Relaxed structures from a DFT study of the aqueous cleavage of the Si-O bond of Si(CH3)2-O in the ring Si(CH3)2O(SiH2O)2 (a cluster model of a low-k organosilicate) by HF with H3O⁺; 3 further explicit waters, its parts already together

They can include metastable forms and fragments. Learned potentials proposed many of the starting structures.

The reactants' complex (2 C, 1 F, 20 H, 7 O and 3 Si atoms, charge +1, singlet), relaxed in B3LYP-D4 in a continuum of water:
33
pbc="F F F"
C 0.081 -1.847 -1.262
Si -1.008 -0.374 -1.099
C -2.398 -0.292 -2.312
O -1.632 -0.298 0.456
Si -2.172 1.027 1.294
O -1.578 2.353 0.514
Si -0.501 2.553 -0.719
O -0.087 1.027 -1.227
F 3.307 -1.21 0.07
O 1.793 -1.028 2.178
O 1.168 1.436 1.991
O 2.643 0.602 -1.346
O -0.445 -2.228 2.11
H 0.54 -1.866 -2.264
H 0.882 -1.843 -0.51
H -0.513 -2.766 -1.138
H -3.006 0.615 -2.164
H -3.057 -1.168 -2.2
H -2.01 -0.282 -3.344
H -3.645 1.083 1.252
H -1.669 0.953 2.676
H 0.713 3.253 -0.271
H -1.178 3.279 -1.811
H 0.917 1.865 2.824
H 2.353 -1.198 1.368
H 1.546 -0.028 2.146
H 3.014 -0.436 -0.563
H 0.91 -1.569 2.116
H 1.9 1.968 1.639
H 2.874 0.43 -2.273
H 1.665 0.739 -1.331
H -0.985 -1.655 1.523
H -0.424 -3.096 1.677

The products' complex (2 C, 1 F, 20 H, 7 O and 3 Si atoms, charge +1, singlet), relaxed in B3LYP-D4 in a continuum of water:
33
pbc="F F F"
C -2.581 2.199 0.407
Si -1.036 1.952 -0.564
C -0.34 3.417 -1.431
O 0.144 1.251 0.365
Si 0.35 0.587 1.865
O -0.805 -0.528 2.158
Si -1.515 -1.973 1.84
O -0.693 -2.783 0.664
F -1.361 0.826 -1.716
O 2.56 0.803 -1.103
O 2.046 -1.675 -1.516
O 2.037 -2.919 0.813
O -0.448 -1.845 -1.911
H -2.952 1.242 0.809
H -2.396 2.883 1.251
H -3.368 2.639 -0.227
H -1.075 3.835 -2.137
H 0.569 3.145 -1.99
H -0.078 4.2 -0.7
H 0.222 1.643 2.885
H 1.684 -0.041 1.861
H -2.87 -1.746 1.303
H -1.533 -2.741 3.102
H 1.768 1.105 -0.611
H 2.392 -2.393 1.549
H 2.282 -0.684 -1.376
H 2.572 1.331 -1.918
H 2.143 -2.142 -0.629
H -0.69 -2.209 -1.026
H 2.489 -3.778 0.863
H 0.278 -2.937 0.783
H -0.823 -0.945 -1.923
H 1.028 -1.72 -1.741
